Computed values

Within PBE, the point defect v_Pd^0 (6-fold site) in hexagonal LaPd5 [P6/mmm] (palladium-rich, 36 atoms/cell) is found to have an energy of formation of 1.0 eV.